Crystal & System & Theory & Remark & Result \\
\hline
gas-phase reaction GaCl2(OMe) → GaCl(OMe) + Cl & - & ωB97M-V//PBE0-D3(BJ) & not checked against measurements & BDE_298 409.3 kJ/mol; ΔG (298 K, 1 bar) 368 kJ/mol; ΔG (500 K, 1 bar) 339 kJ/mol; ΔG (700 K, 1 bar) 311 kJ/mol \\
WH⁺ formation from gas-phase W(O)H (e⁻ + W(O)H → WH⁺ + O + 2e⁻) & - & r2SCAN-D4//ωB97X-D3(BJ) & not checked against measurements & thermochemical reaction threshold ΔE(0 K) 15.43 eV \\
gaseous IrOF & name: fluorooxoiridium & ωB97M-V//ωB97X-D3(BJ) & - & Ir 5d contribution to the orbital occupied by the extra electron at the optimized anion geometry 62 %; O 2p contribution to the orbital occupied by the extra electron at the optimized anion geometry 29 %; F 2p contribution to the orbital occupied by the extra electron at the optimized anion geometry 6 %; rms radius of the added electron's orbital at the anion equilibrium geometry 1.4 angstrom \\
gaseous GeMe3F & name: fluorotrimethylgermane & binary-encounter-Bethe (BEB) theory on Hartree-Fock orbitals with an ωB97M-V threshold & not checked against measurements & peak total electron-impact ionisation cross-section 12.5 Å²; electron ionization (EI) cross-section peak energy 78 eV \\